Simulation summary

At the r2SCAN+rVV10 level, a free-standing (100) film of 6 cation layers cut from monoclinic (P21/c) HfO2 (with 1 HCl taken up on each face per 27 Å² cell) (remark: not checked against measurements) shows a mean d(M–OH) for surface OH bonded to 2 cations of 2.07 Å and a mean Bader charge of surface μ_2-OH of -0.65 e.